First-principles data

Compound & Symmetry & System & expt. & Method & Remark & Result \\
\hline
SrCaN(1 1 0) surface & P2/m & 12.6 Å film & - & AM05 & - & density of states within about 0.2 eV of the Fermi energy 0.261 states/eV per atom \\
MoPI & P63mc & 2D form, 2 layers & - & PBE+D3(BJ) & - & cleaving energy 1.31 J m-2 \\
rutile-type CrO2(1 0 0) surface & - & 4.4 Å film & - & PET-OMat-S (machine-learned potential) & - & surface energy per unit area 1.20 J m-2 \\
ordered Cd0.5Hg0.5S(11-20) surface & P3m1 & 6.2 Å film & - & GGA-PBEsol & - & mean distance to the closest neighbouring atom 2.469 angstrom; separation of the film's two opposite outermost atomic planes 4.432 angstrom; minimum nearest-neighbour distance 2.432 angstrom \\
In2SeS & P63mc & sheet, 2 layers & - & r2SCAN+D3(BJ) & doubtful & E_vac − E_VBM 6.29 eV \\
RuCuAl4 & R-3m & zinc substitutional on aluminum (ZnAl) (10-fold site), 25% Zn & - & GGA-PBEsol & - & density of states within about 0.4 eV of the Fermi energy 0.447 states/eV per atom \\
GaP(1 1 0) surface & - & 5.8 Å film & bulk GaP (F-43m): smallest direct gap = 2.9 eV (0 K) & HSE06@PBE & - & calculated lowest direct band-gap energy E_dir 1.544 eV \\
ordered W0.6Mo0.4(1 0 0) surface & C2/m & 19.5 Å film & - & DFT-LDA & - & calculated band-gap energy 0.00 eV \\